r²SCAN+D4 predicts that BiSeBr (bismuth selenobromide) (space group Pnma, no. 62) has a shear modulus of 7 GPa and a Young's modulus of 19 GPa.